First-principles data

Crystal	Space group	Method	Remark	Density [g/cm³]
tetragonal Ba$_{2}$Mg$_{4}$Zn$_{3}$Al	P$\bar{4}$m2	r²SCAN	-	3.71
monoclinic CuCoOS	P2$_{1}$/m	r²SCAN	-	4.87
monoclinic AgNb(PO$_{4}$)$_{2}$	C2/m	r²SCAN	elastically unstable	3.59
orthorhombic Mg$_{2}$Ga$_{6}$Al	Amm2	r²SCAN	-	5.00
orthorhombic Mg$_{6}$AuGa$_{5}$	Cmmm	r²SCAN	-	5.21
monoclinic PtAg$_{2}$Ga$_{8}$	C2/m	r²SCAN	-	8.18
tetragonal TlBCl$_{4}$	P$\bar{4}$2$_{1}$c	r²SCAN+rVV10	-	3.78
Ca2BiAs	P4/mmm	r²SCAN+rVV10	elastically unstable	5.67
monoclinic Cs$_{2}$As$_{2}$OF$_{10}$	P2$_{1}$/m	r²SCAN	-	3.91
tetragonal VPd$_{2}$Pt	P4/mmm	r²SCAN	-	13
monoclinic LiCdCoF$_{6}$	C2/c	r²SCAN+U	-	4.54
Y3Co	Pnma	r²SCAN	-	5.12
YSbOSe2	P4/nmm	r²SCAN+rVV10	-	5.72
orthorhombic AgAu$_{3}$Zn$_{2}$	Cmmm	r²SCAN	elastically unstable	14.1
trigonal BaBiPtO$_{6}$	P312	r²SCAN	elastically unstable	7.14
Ni2In-type MnCoSi	-	r²SCAN	-	6.77